{"formula": "LuB6", "sg": "No. 221", "xc": "GGA-PBEsol", "density of states within about 0.4 eV of the Fermi level [states/eV per atom]": 0.117}